DFT results

Formula & Symmetry & Method & Result \\
\hline
orthorhombic Ca$_{3}$MnN$_{3}$ & Cmcm & DFT-r2SCAN & volume 15.2 Å³ per atom \\
orthorhombic Ge$_{2}$MnTi & Pbam & r²SCAN+DMFT at 600 K with a fixed double counting, paramagnetic & paramagnet's gap by DMFT 0.0 eV; largest instantaneous local moment along one axis by DMFT 2.38 μB; lasting local moment by DMFT 1.47 μB \\
Ca2SiO4 & P4/mmm & DD-RSH-CAM & theoretical excess of the least direct gap over the band gap by DD-RSH-CAM 0.61 eV \\
monoclinic Ca$_{2}$GeMnO$_{6}$ & P2$_{1}$/c & DFT-r2SCAN & volume 10.3 Å³ per atom \\
ZrKRb$_2$SeClF$_4$ & Imm2, No. 44 & DFT-HSE06 & theoretical band gap 4.61 eV \\
monoclinic BBeH$_{2}$O$_{5}$Y & P2$_{1}$ & a learned potential, on a structure that the potential relaxed and DFT didn't & volume by a learned potential, on a structure that it relaxed and DFT didn't 8.02 Å³ per atom; formation energy by a learned potential, on a structure that it relaxed and DFT didn't -2.685 eV per atom; energy above rivals by a learned potential, on a structure that it relaxed and DFT didn't 42 meV per atom \\
Fe8Rh3Pd & P4/nmm & DFT-r2SCAN & bulk modulus 194 GPa \\
orthorhombic Cu$_{3}$Li$_{7}$Na$_{4}$SiTe$_{9}$ & C222$_{1}$ & DFT-r2SCAN & shear modulus 17 GPa; Young's modulus 42 GPa \\
(110) inverse spinel manganous ferrite surface & P4$_{1}$22 & r²SCAN+U & surface energy 1.10 J/m² \\
rhombohedral AlAsBeTe & R3m & diffusion Monte Carlo on cohesion (with LDA's fixed nodes) & cohesive energy by diffusion Monte Carlo 3.60 eV per atom \\
tetragonal F$_{2}$SSn & P4/nmm & r²SCAN+rVV10 & magnetic moment 0.00 μB per atom \\
orthorhombic O$_{7}$Ta$_{2}$Zr & Pnna & r²SCAN+rVV10 & magnetic moment 0.00 μB per atom \\